Calculated properties

amorphous gallium zinc oxide with an atomic Ga:Zn ratio of 5:1, Ga atom (neighbours O at 1.83, 1.84 and 1.85 Å; H at 1.86 Å; nearest metal Ga at 2.92 Å; 1.81 Å from the defect) at an O vacancy holding one H (charge 0; as H on metal; the missing O was bonded to 3 Ga; nearest metals Ga at 1.8 Å, Ga at 1.9 Å, Ga at 2.3 Å, Ga at 2.9 Å and Ga at 3.3 Å) by r2SCAN meta-GGA (remark: a learned potential made the glass; this form is never the stable one in HSE06) => net s spin on the atom (in its PAW sphere) 0.032 electrons, net p spin on the atom (in its PAW sphere) 0.053 electrons, net d spin on the atom (in its PAW sphere) 0.016 electrons
amorphous In-Ga-Zn-O (In:Ga:Zn = 3:1:1), In atom (neighbours O at 2.11, 2.15, 2.18 and 2.19 Å; nearest metal Zn at 2.96 Å; 2.11 Å from the defect) at an O vacancy holding one H (charge 0; as H on metal; the missing O was bonded to 3 In; nearest metals In at 1.9 Å, In at 2.1 Å, In at 2.5 Å, Zn at 2.6 Å and In at 3.6 Å) by HSE06 on r2SCAN geometries (remark: a learned potential made the glass; this form is never the stable one in HSE06) => net s spin on the atom (in its PAW sphere) 0.065 electrons, net p spin on the atom (in its PAW sphere) 0.064 electrons, net d spin on the atom (in its PAW sphere) 0.009 electrons
amorphous In-Ga-Zn-O (In:Ga:Zn = 1:2:1), O atom (neighbours Zn at 1.90 Å (which has 4 O), In at 2.15 Å (5 O), In at 2.16 Å (6 O); 5.32 Å from the defect) at an O vacancy holding one H (charge 0; as H on metal; the missing O was bonded to 1 In and 2 Ga; nearest metals Ga at 1.9 Å, Ga at 1.9 Å, Zn at 3.0 Å, Ga at 3.1 Å and Ga at 3.2 Å) by HSE06 on r2SCAN geometries (remark: a learned potential made the glass; this form is never the stable one in HSE06) => net s spin on the atom (in its PAW sphere) 0.008 electrons, net p spin on the atom (in its PAW sphere) 0.046 electrons
amorphous InGaZnO4 (cooled at 3 K/ps), In atom (neighbours O at 2.05, 2.08, 2.16, 2.19 and 2.29 Å; nearest metal In at 3.14 Å; 4.93 Å from the defect) at an O vacancy (charge +1; the missing O was bonded to 1 In, 1 Ga and 2 Zn; nearest metals Ga at 1.8 Å, Zn at 1.9 Å, In at 2.5 Å, Zn at 2.8 Å and Ga at 3.6 Å) by r2SCAN meta-GGA (remark: a learned potential made the glass; it may ionize in a larger cell; this form is never the stable one in HSE06) => net s spin on the atom (in its PAW sphere) 0.006 electrons, net p spin on the atom (in its PAW sphere) 0.003 electrons, net d spin on the atom (in its PAW sphere) 0.000 electrons
amorphous In-Ga oxide (In:Ga = 1:5), Ga atom (neighbours O at 1.90, 1.91, 1.99, 2.00 and 2.07 Å; nearest metal Ga at 3.05 Å; 4.89 Å from the defect) at an O vacancy (charge +1; the missing O was bonded to 3 Ga; nearest metals Ga at 1.2 Å, Ga at 1.8 Å, Ga at 3.3 Å, Ga at 3.6 Å and Ga at 3.6 Å) by LAK on r2SCAN geometries (remark: a learned potential made the glass; this form is never the stable one in HSE06) => net s spin on the atom (in its PAW sphere) 0.005 electrons, net p spin on the atom (in its PAW sphere) 0.003 electrons, net d spin on the atom (in its PAW sphere) 0.000 electrons
amorphous In-Ga-Zn-O (In:Ga:Zn = 3:2:1), Ga atom (neighbours O at 1.79, 1.83 and 1.87 Å; nearest metal Ga at 2.73 Å; 1.84 Å from the defect) with the most spin in its sphere at an O vacancy (charge +1; the missing O was bonded to 2 In and 2 Ga; nearest metals Ga at 1.8 Å, Ga at 1.9 Å, In at 2.2 Å, In at 2.4 Å and Ga at 3.5 Å) by HSE06 on r2SCAN geometries (remark: a learned potential made the glass; this form is never the stable one in HSE06) => net s spin on the atom (in its PAW sphere) 0.042 electrons, net p spin on the atom (in its PAW sphere) 0.083 electrons, net d spin on the atom (in its PAW sphere) 0.021 electrons
amorphous In-Ga-Zn-O (In:Ga:Zn = 2:3:1), O atom (neighbours Ga at 1.83 Å (which has 4 O), Ga at 1.84 Å (3 O), Zn at 1.95 Å (4 O); 2.42 Å from the defect) at an O vacancy (charge +1; the missing O was bonded to 2 In and 1 Ga; nearest metals Ga at 1.8 Å, In at 2.5 Å, In at 2.5 Å, Zn at 2.9 Å and Ga at 3.0 Å) by r2SCAN meta-GGA (remark: a learned potential made the glass; it may ionize in a larger cell; this form is never the stable one in HSE06) => net s spin on the atom (in its PAW sphere) 0.011 electrons, net p spin on the atom (in its PAW sphere) 0.044 electrons
amorphous In-Ga-Zn oxide (In:Ga:Zn = 2:1:2), Ga atom (neighbours O at 1.89, 1.90 and 1.91 Å; nearest metal Zn at 3.02 Å; 1.78 Å from the defect) with the most spin in its sphere at an O vacancy (charge +1; the missing O was bonded to 3 In and 1 Ga; nearest metals Ga at 1.8 Å, In at 2.4 Å, In at 2.4 Å, In at 2.5 Å and Ga at 3.6 Å) by HSE06 on r2SCAN geometries (remark: a learned potential made the glass; this form is never the stable one in HSE06) => net s spin on the atom (in its PAW sphere) 0.123 electrons, net p spin on the atom (in its PAW sphere) 0.113 electrons, net d spin on the atom (in its PAW sphere) 0.005 electrons